First-principles data

Compound  System  Functional  Remark  Activation energy from the local Arrhenius slope for gaseous product desorption at 250 °C [eV]  log10 of the rate coefficient for desorption of the gaseous product in s⁻¹ at 250 °C
methylated amorphous SiO$_2$ with 2.8 Si-CH$_3$/nm² and 1.4 OH/nm² (model of SiOCH)  reaction O-H* + RuCpEt(CO)2 → O-RuEt(CO)2* + CpH (RuCpEt(CO)2 = dicarbonyl(cyclopentadienyl)(ethyl)ruthenium), 1.45 nm² supercell, gas pressure 10 Pa  transition-state theory on HSE06-D3(BJ)//r2SCAN+rVV10  not checked against measurements; one patch of a glass that a learned potential made; the slab may have a lower form  0.89  8.9